Computed values

HSE12s run on trigonal Hf2TaC2N [P3m1, #156], (11-20) slab, 9.6 Å slab finished: work function Φ = 3.27 eV
vdW-DF3-opt1 run on CuBiS2 [Fdd2], (100) surface, 5.7 Å film finished: work function Φ = 5.20 eV
DFT-HSE06 run on hexagonal VPdS2 [P-6m2, #187], (11-20) slab, 7.7 Å slab finished: work function Φ = 4.76 eV
DFT-r2SCAN run on hexagonal MgYAl [P-62m, #189], (10-10) slab, 12.6 Å slab finished: work function Φ = 3.27 eV
HISS run on rhombohedral Ba2Pd6AlSb [R-3m, #166], (11-20) slab, 6.8 Å slab (remark: doubtful: the cells may differ in a second way, such as a distortion that only some of them made, so their differences needn't come from the stated change) finished: work function Φ = 3.91 eV
DFT-HSE06 run on NiAs-type ScTe, (11-20) slab, 18.2 Å slab finished: work function Φ = 3.30 eV
TASK run on orthorhombic OsGa2 [Fddd, #70], (001) slab, 8.7 Å slab finished: work function Φ = 4.24 eV
BEEF-vdW run on monoclinic TaNbNi2Al4 [Cm, #8], (010) slab, 9.4 Å slab finished: work function Φ = 4.44 eV
DFT-HSE06 run on hexagonal NbInS2 [P-6m2, #187], (11-20) slab, 6.6 Å slab finished: work function Φ = 4.32 eV
AM05 run on tetragonal Ti2TaMn3 [P4/mmm, #123], (110) slab, 8.4 Å slab (remark: doubtful) finished: work function Φ = 4.22 eV
DFT-HSE06 run on Ti4FeRh [P4/mmm], (101) surface, 5.7 Å film finished: work function Φ = 3.19 eV
r2SCAN+rVV10 run on Hf5Ru4Ni [P4/mmm], (101) surface, 12.5 Å film finished: work function Φ = 3.81 eV
r2SCAN+rVV10 run on orthorhombic Ta5Co [Cmmm, #65], (010) slab, 19.9 Å slab finished: work function Φ = 4.77 eV
BEEF-vdW run on orthorhombic ordered InP0.4Sb0.6 [Immm, #71], (010) slab, 5.8 Å slab finished: work function Φ = 4.91 eV
DFT-r2SCAN run on cubic TiV2Ru [F-43m, #216], (110) slab, 4.2 Å slab finished: work function Φ = 4.39 eV
DFT-r2SCAN run on orthorhombic SrLaAu3 [Cmcm, #63], (001) slab, 9.1 Å slab finished: work function Φ = 3.15 eV
r2SCAN+SOC run on rhombohedral BaSrPtZn [R3m, #160], (11-20) slab, 6.7 Å slab finished: work function Φ = 2.69 eV
DFT-r2SCAN run on monoclinic Ti2TaW2Mo4 [C2/m, #12], (001) slab, 6.7 Å slab finished: work function Φ = 4.62 eV
rev-vdW-DF2 run on tetragonal BaSc4Al5 [P4/mmm, #123], (110) slab, 9.8 Å slab finished: work function Φ = 3.29 eV
DFT-r2SCAN run on monoclinic Fe2Hf3Si4 [C2/m, #12], (010) slab, 7.8 Å slab finished: work function Φ = 4.39 eV
WC run on tetragonal Ba3SrCa2 [P4/mmm, #123], (110) slab, 6.6 Å slab (remark: doubtful) finished: work function Φ = 1.15 eV
DFT-r2SCAN run on rhombohedral Fe2Co2Ni [R3m, #160], (11-20) slab, 4.9 Å slab finished: work function Φ = 4.25 eV
rMS-RPBEl run on trigonal La2Pd6Al [P-3m1, #164], (10-10) slab, 19.8 Å slab finished: work function Φ = 3.05 eV
DFT-r2SCAN run on Ti6IrCo [I4/mmm], (100) surface, 10.6 Å film (remark: doubtful) finished: work function Φ = 4.14 eV
DFT-HSE06 run on orthorhombic Ti5NbIr6 [Immm, #71], (010) slab, 10.5 Å slab finished: work function Φ = 4.29 eV
WC run on tetragonal ScZn2Ga2 [I4/mmm, #139], (100) slab, 3.9 Å slab finished: work function Φ = 4.04 eV
DFT-PBEsol run on PdAuSn [I4mm], (110) surface, 10.0 Å film finished: work function Φ = 4.67 eV
HSE12s run on MnFeGe [Pmmn], (010) surface, 3.8 Å film finished: work function Φ = 4.26 eV
DFT-PBEsol run on Sc5AsSe4 [Immm], (100) surface, 3.8 Å film (remark: doubtful: the cell's symmetry or starting geometry may have kept it from a lower structure) finished: work function Φ = 3.36 eV
DFT-r2SCAN run on VCo4Ga3, (100) surface slab, film thickness ~8 Å, {110}-oriented with respect to the parent cubic axes, Cu in place of the outermost Co (remark: doubtful) finished: work function Φ = 4.71 eV
DFT-HSE06 run on BaCa4Zn [P4/mmm], (110) surface, 10.8 Å film finished: work function Φ = 2.66 eV
r2SCAN+rVV10 run on MoCo3Si5 [P3m1], (11-20) surface, 7.5 Å film (remark: doubtful: the k-mesh, or the interpolation on it, may be too coarse) finished: work function Φ = 4.93 eV